Simulation summary

GGA-PBEsol gives PbCdSe2 [Pmn21] (remark: doubtful) an electron band mass of 0.25 m0.